crystal; case; method; remark; result
non-crystalline In-Ga oxide of metal composition In:Ga = 3:1; "O atom (bonded to 3 In and 1 Ga; 3.12 Å from the defect) at interstitial H (charge +1; as a hydroxyl; nearest metals Ga at 2.2 Å, In at 2.6 Å, In at 3.0 Å, Ga at 3.1 Å and In at 3.2 Å)"; r²SCAN; "such values missed their lab check; a learned potential made the glass"; "¹⁷O C_Q -2.00 MHz; electric field gradient asymmetry parameter 0.74"
amorphous In-Ga-Zn-O (In:Ga:Zn = 1:3:6); O atom (bonded to 1 Ga and 2 Zn at 1.83 to 1.99 Å), defect-free quenched configuration #8; LAK on r2SCAN geometries; "such values missed their lab check; a learned potential made the glass"; ¹⁷O C_Q 3.76 MHz
a-InGaZnO4 (cooling rate 3 K/ps); "O atom (bonded to 3 In and 1 Ga; 2.88 Å from the defect) at interstitial H (charge +1; as a hydroxyl; nearest metals Ga at 2.4 Å, Zn at 2.5 Å, In at 2.6 Å, In at 3.1 Å and Zn at 3.1 Å)"; HSE06 on r2SCAN geometries; "such values missed their lab check; a learned potential made the glass"; ¹⁷O C_Q 2.52 MHz
amorphous In-Ga-Zn-O (In:Ga:Zn = 1:4:1); O atom (bonded to 1 In and 2 Ga at 1.82 to 2.15 Å), defect-free quenched configuration #3; LAK on r2SCAN geometries; "such values missed their lab check; a learned potential made the glass"; ¹⁷O C_Q 4.38 MHz
amorphous In-Ga-Zn-O (In:Ga:Zn = 3:2:1); O atom (bonded to 1 In and 2 Ga at 1.83 to 2.13 Å), defect-free quenched configuration #3; r2SCAN with semicore states; "such values missed their lab check; a learned potential made the glass"; ¹⁷O C_Q 6.16 MHz
amorphous In-Ga-Zn-O (In:Ga:Zn = 3:1:1); "O atom (bonded to 2 In, 1 Ga and 1 Zn; 2.32 Å from the defect) at interstitial H (charge +1; as a hydroxyl; nearest metals In at 2.6 Å, In at 2.6 Å, In at 2.6 Å, Ga at 2.7 Å and In at 2.8 Å)"; HSE06 on r2SCAN geometries; "such values missed their lab check; a learned potential made the glass; includes a lasting rearrangement of the glass"; ¹⁷O C_Q -3.13 MHz
amorphous In-Ga oxide (In:Ga = 1:2); O atom (bonded to 2 In and 1 Ga at 1.83 to 2.12 Å), defect-free, quenched sample 4; r2SCAN with semicore states; "such values missed their lab check; a learned potential made the glass"; ¹⁷O C_Q 5.80 MHz
non-crystalline In-Ga oxide of metal composition In:Ga = 2:1; "O atom (bonded to 2 In and 1 Ga; 3.26 Å from the defect) at an O vacancy (charge 0; the missing O was bonded to 2 In and 2 Ga; nearest metals Ga at 1.6 Å, Ga at 1.7 Å, In at 2.6 Å, In at 2.8 Å and Ga at 3.4 Å)"; LAK on r2SCAN geometries; "such values missed their lab check; a learned potential made the glass; includes a lasting rearrangement of the glass"; ¹⁷O C_Q 5.54 MHz
amorphous In-Ga-Zn-O (In:Ga:Zn = 5:1:6); "O atom (of a hydroxyl; neighbours Zn at 2.04 Å (which has 4 O), Ga at 2.15 Å (5 O), In at 2.31 Å (5 O); H at 0.967 Å; 0.97 Å from the defect) at interstitial H (charge -1; as a hydroxyl; nearest metals Zn at 2.5 Å, Zn at 2.6 Å, Ga at 2.7 Å, In at 2.7 Å and In at 2.8 Å)"; LAK on r2SCAN geometries; "such values missed their lab check; a learned potential made the glass; it may ionize in a larger cell; metals trap two of the electrons, and in HSE06 such forms are almost never as stable as charge +1; includes a lasting rearrangement of the glass"; "¹⁷O C_Q -6.92 MHz; electric field gradient asymmetry parameter 0.37"
non-crystalline In-Zn oxide of metal composition In:Zn = 1:2; "O atom (bonded to 1 In and 2 Zn; to 2 In and 2 Zn without the defect; 1.78 Å from the defect) at an O vacancy holding two H (charge +2; as one H on metal and a hydroxyl; the missing O was bonded to 2 In and 1 Zn; nearest metals Zn at 1.9 Å, In at 2.0 Å, In at 2.0 Å, In at 3.2 Å and Zn at 3.9 Å)"; HSE06 on r2SCAN geometries; "such values missed their lab check; a learned potential made the glass"; ¹⁷O C_Q 4.68 MHz
amorphous In-Ga-Zn-O (In:Ga:Zn = 10:1:1); "O atom (bonded to 3 In and 1 Zn; 2.63 Å from the defect) at an O vacancy holding two H (charge 0; as two H on metals; the missing O was bonded to 3 In and 1 Ga; nearest metals Ga at 1.8 Å, In at 2.3 Å, In at 2.4 Å, In at 2.5 Å and In at 3.6 Å)"; LAK on r2SCAN geometries; "such values missed their lab check; a learned potential made the glass; includes a lasting rearrangement of the glass"; ¹⁷O C_Q 1.62 MHz
non-crystalline In-Ga oxide of metal composition In:Ga = 1:1; O atom (bonded to 2 In and 2 Ga at 1.86 to 2.60 Å), defect-free quenched configuration #5; r2SCAN with semicore states; "such values missed their lab check; a learned potential made the glass"; ¹⁷O C_Q -3.55 MHz
amorphous In-Ga-Zn-O (In:Ga:Zn = 3:1:2); "O atom (bonded to 3 In and 1 Zn; 3.00 Å from the defect) at interstitial H (charge -1; as a hydroxyl; nearest metals Zn at 2.4 Å, Zn at 2.5 Å, Ga at 2.9 Å, Ga at 3.2 Å and In at 3.3 Å)"; LAK on r2SCAN geometries; "such values missed their lab check; a learned potential made the glass; it may ionize in a larger cell; metals trap two of the electrons, and in HSE06 such forms are almost never as stable as charge +1; includes a lasting rearrangement of the glass"; ¹⁷O C_Q -2.45 MHz
amorphous In-Ga-Zn-O (In:Ga:Zn = 2:1:3); O atom (bonded to 1 Ga and 2 Zn at 1.79 to 1.96 Å), defect-free quenched configuration #7; LAK on r2SCAN geometries; "such values missed their lab check; a learned potential made the glass"; ¹⁷O C_Q 4.47 MHz
amorphous In-Ga-Zn oxide (In:Ga:Zn = 2:3:1); "O atom (bonded to 1 In, 1 Ga and 1 Zn; 3.76 Å from the defect) at an O vacancy holding one H (charge +1; as H on metal; the missing O was bonded to 1 In, 2 Ga and 1 Zn; nearest metals Ga at 2.0 Å, Zn at 2.1 Å, In at 2.3 Å, Ga at 2.4 Å and Ga at 3.4 Å)"; r²SCAN; "such values missed their lab check; a learned potential made the glass; includes a lasting rearrangement of the glass"; "¹⁷O C_Q 4.77 MHz; electric field gradient asymmetry parameter 0.21"
amorphous In-Ga oxide (In:Ga = 1:5); O atom (bonded to 1 In and 2 Ga at 1.80 to 2.17 Å), defect-free, quenched sample 4; LAK on r2SCAN geometries; "such values missed their lab check; a learned potential made the glass"; ¹⁷O C_Q -4.37 MHz